First-principles data

cubic trimanganese tetraoxide (Mn₃O₄) [F-43m] by DFT-PBE → density of states within about 0.4 eV of the Fermi level 0.611 states/eV per atom, spin polarisation near the Fermi level 80.15 %, largest spin moment on one atom 4.278 μB [measured: Mn3O4 (hausmannite, I41/amd): ordered moment = 3.05 μB (for Mn, 29 K, octahedral B site)]
HfNb5N6 [Cmmm] by DFT-r2SCAN → density of states within about 0.4 eV of the Fermi level 0.422 states/eV per atom
NbZrSi2O8 [I-4m2], -3% biaxial strain in the (110) plane by DFT-PBEsol (remark: doubtful) → density of states within about 0.4 eV of the Fermi level 0.222 states/eV per atom, energy relative to the unstrained cell 19.46 meV/atom
WTeSO9 [P3m1] by DFT-PBE (remark: doubtful) → density of states within about 0.4 eV of the Fermi level 0.113 states/eV per atom
trigonal PbSi₅C₃Ge₃ [P3m1] by revTPSS → density of states within about 0.4 eV of the Fermi level 0.130 states/eV per atom
tetragonal Ta₃Si [P4₂/n], +1.6% strain along [001], no Poisson relaxation by DFT-r2SCAN → density of states within about 0.4 eV of the Fermi level 0.534 states/eV per atom, energy relative to the unstrained cell 4.373 meV/atom, uniaxial stress, positive in tension 5.155 GPa
bcc indium, at 1 GPa by DFT-PBE → density of states within about 0.4 eV of the Fermi level 0.472 states/eV per atom, enthalpy relative to the Pm-3m structure -91.79 meV/atom
monoclinic PdTeSe [P2₁/c], ε_[001] = -0.8%, uniaxial by DFT-PBEsol (remark: doubtful: this method may have relaxed the cell to another structure than the given one) → density of states within about 0.4 eV of the Fermi level 0.568 states/eV per atom, energy relative to the unstrained cell 0.398 meV/atom, uniaxial stress, positive in tension -0.737 GPa